Computed values

formula & system & functional & shortest interfacial In-Cu bond, adsorbate In to substrate Cu [Å] \\
\hline
InCp adsorbed on bare Cu(111) & coverage 1.14 per nm², intact & rev-vdW-DF2 & 2.67 \\